Simulation summary

With DD-PBE0 on HSE06 geometries, we obtain for the germanium interstitial (Ge_i) in diamond cubic silicon (charge +1, spin 1/2, about C3v symmetry, nucleus: Si with 4 Si at 2.35 to 2.38 Å, 5.09 Å from the atom with the most spin) (remark: this charge is never the stable one; probably depends on the cell's size) a Voronoi spin population of the atom of 0.028 electrons.
With HSE06, we obtain for the nitrogen interstitial (N_i) in 3C-silicon carbide (3C polytype, charge +2, spin 1/2, about C2v symmetry, nucleus: Si with 3 C at 1.83 to 1.86 Å and 1 N at 1.85 Å, 1.85 Å from the atom with the most spin, mean of 2 alike) a Voronoi spin population of the atom of -0.001 electrons, a PAW-sphere s spin population of the atom of -0.001 electrons, a net p-electron spin within the atom's projector augmented-wave sphere of -0.004 electrons and a d-orbital spin population in the atom's PAW sphere of 0.003 electrons.
With r2SCAN on HSE06 geometries, we obtain for a vacancy of N next to a vacancy of Si in β-Si3N4 [P63/m] (charge 0, spin 1/2, on the N site with 3 Si at a mean 1.73 Å, about Cs symmetry, nucleus: Si with 4 N at 1.63 to 1.77 Å, 4.28 Å from the atom with the most spin, mean of 2 alike) a Voronoi spin population of the atom of 0.003 electrons.
With PBEsol on HSE06 geometries, we obtain for Ag on Si's site in alpha-quartz SiO2 [P3221] (charge 0, spin 1/2, about C2 symmetry, nucleus: Si with 4 O at 1.61 to 1.65 Å, 1.65 Å from the atom with the most spin, mean of 2 alike) (remark: HSE06, which gave the structure, may spread the hole too far) a Voronoi spin population of the atom of 0.002 electrons.
With HSE06, we obtain for a boron–vacancy defect pair (B_Ge–Va_Si) in zinc-blende SiGe (an ordered alloy, charge 0, spin 1/2, about Cs symmetry, nucleus: Ge with 3 Si at 2.41 to 2.48 Å, 3.69 Å from the atom with the most spin, mean of 2 alike) a Voronoi spin population of the atom of 0.046 electrons, a PAW-sphere s spin population of the atom of 0.009 electrons, a net p-electron spin within the atom's projector augmented-wave sphere of 0.016 electrons and a d-orbital spin population in the atom's PAW sphere of 0.002 electrons.
With DD-PBE0 on HSE06 geometries, we obtain for a vacancy of O next to a vacancy of O in monoclinic ZrO2 [P21/c] (charge +1, spin 1/2, on the O site with 4 Zr at a mean 2.21 Å and the O site with 3 Zr at a mean 2.09 Å, about C1 symmetry, nucleus: Zr with 5 O at 2.03 to 2.23 Å, 3.47 Å from the atom with the most spin) a Voronoi spin population of the atom of 0.211 electrons.
With DD-PBE0 on HSE06 geometries, we obtain for a nitrogen-on-oxygen substitution (N_O) in rutile tin dioxide [P42/mnm] (charge +1, spin 1, about Cs symmetry, nucleus: Sn with 6 O at 2.06 to 2.08 Å, 3.6 Å from the atom with the most spin) (remark: this charge is never the stable one) a Voronoi spin population of the atom of -0.002 electrons.
With DD-PBE0 on HSE06 geometries, we obtain for a copper-on-silicon substitution (Cu_Si) in orthorhombic Si2N2O (disilicon dinitride oxide) [Cmc21] (charge -1, spin 1, about C1 symmetry, nucleus: Si with 1 O at 1.59 Å and 3 N at 1.74 Å, 3.06 Å from the atom with the most spin) a Voronoi spin population of the atom of 0.005 electrons.
Calculations on Hf on In's site next to a vacancy of Zn in InGaZnO4 [P2/m] (Ga and Zn ordered in rows, charge 0, spin 1/2, on the In site with 6 O at a mean 2.19 Å, about C1 symmetry, nucleus: Ga with 4 O at 1.84 to 1.88 Å, 2.42 Å from the atom with the most spin) with HSE06 (remark: this charge is never the stable one) yield a Voronoi spin population of the atom of -0.005 electrons, a PAW-sphere s spin population of the atom of -0.003 electrons, a net p-electron spin within the atom's projector augmented-wave sphere of -0.005 electrons and a d-orbital spin population in the atom's PAW sphere of 0.002 electrons.
Calculations on interstitial Fe in monoclinic HfO2 [P21/c] (charge +2, spin 2, about Ci symmetry, nucleus: Hf with 7 O at 2.04 to 2.24 Å and 1 Fe at 2.54 Å, 2.54 Å from the atom with the most spin, mean of 2 alike) with r2SCAN on HSE06 geometries yield a Voronoi spin population of the atom of -0.028 electrons.
Calculations on a copper–vacancy defect pair (Cu_Zn–Va_Zn) in B4 zinc oxide (charge +1, spin 2, about C1 symmetry, nucleus: Cu with 4 O at 1.82 to 1.94 Å, part of the defect and with the most spin) with HSE06 (remark: the ground state is unsure; sensitive to the k-mesh) yield a Voronoi spin population of the atom of 0.989 electrons, a PAW-sphere s spin population of the atom of -0.007 electrons, a net p-electron spin within the atom's projector augmented-wave sphere of 0.015 electrons and a d-orbital spin population in the atom's PAW sphere of 0.964 electrons.